Calculated properties

SnCl3⁻ formation through loss of neutral SiH3O in DEA to gaseous SnCl3(OSiH3) by r2SCAN-D4//ωB97X-D3(BJ) (remark: not checked against measurements) => thermochemical threshold at 0 K -0.44 eV
the gas-phase dissociative electron attachment e⁻ + CHFBrI → CHFI⁻ + Br by CCSD(T)//ωB97X-D3(BJ) (remark: not checked against measurements) => thermochemical threshold at 0 K 1.14 eV
gas-phase electron-impact dissociative ionization e + BH(NH2)2 → B(NH2)2⁺ + H + 2e by CCSD(T)//ωB97X-D3(BJ) (remark: not checked against measurements) => thermochemical threshold at 0 K 10.40 eV
dissociative ionisation of gas-phase S2F2 by electron impact, giving SF⁺, neutral SF and 2 outgoing electrons, parent molecule: disulfur difluoride by ωB97M-V//ωB97X-D3(BJ) (remark: not checked against measurements) => thermochemical threshold at 0 K 13.46 eV